First-principles data

DFT (PBEsol) gives an atomically thin sheet of W2Mo3S2Se8 a unit-cell parameter a of 3.244 Å, a b of 28.05 Å and a vertical distance between the top and bottom atoms of 3.533 Å.